Calculated properties

Mo(110)-(2×1) with 0.5 ML of O in threefold hollow sites, surface Mo atom (bonded to O and 10 Mo, and to S of the adsorbate; 1.1 Å below the adsorbate-free surface's top heavy atom) beside intact adsorbed PhSH, coverage 0.89 per nm²; r2SCAN+rVV10; molybdenum–oxygen bond length: 2.10 Å; shortest Mo–Mo bond length: 2.60 Å; longest Mo–Mo bond length: 3.24 Å; distance from surface Mo to the bonded S atom of the adsorbate: 2.63 Å